TaCs2OBr4Cl (I4mm) | LDA | theoretical band gap: 1.67 eV
LaSeO3F (P-1), -1.5% uniaxial strain along [001] | r²SCAN | theoretical band gap: 4.59 eV
LiZnPO4 (I-4) | M06 | theoretical band gap: 6.83 eV
Ti4AlSb (P-1) | r²SCAN | theoretical band gap: 0.00 eV
SrBi2ZrO6 (R3), at 8 GPa | HSE12s | theoretical band gap: 4.21 eV
SrGeP2O8 (C2/m) | B1WC | theoretical band gap: 6.22 eV
AlAu6Ta (P4/mmm) | TM | theoretical band gap: 0.00 eV
SnNaI3 (Cmc21) | MGGAC | theoretical band gap: 2.58 eV
CsC (P-62m) | DD-PBE0 | theoretical band gap: 5.56 eV
Al5RhZr (P4/mmm) | HISS | theoretical band gap: 0.00 eV
PtSn2Hf2S10 (P-3m1) | rVV10 | theoretical band gap: 0.63 eV
Ga2AlGe (P4/mmm) | HSE06 | theoretical band gap: 0.00 eV
Ti3S (Cmcm) | LDA | theoretical band gap: 0.00 eV [lab value: Ti3S (phase not stated): band gap = 0 eV (metallic, no gap)]
CdLiNaO2 (C2/m), +2.25% (001) biaxial strain | HSE06 | theoretical band gap: 2.40 eV
palladium diantimonide (Pnnm), +1.2% [010] uniaxial strain | HSE06 | theoretical band gap: 0.00 eV [lab value: unstrained PdSb2 (Pa-3): band gap = 0 eV (a metal, no gap)]
AuLaO3 (Ama2) | revPBE0 | theoretical band gap: 4.31 eV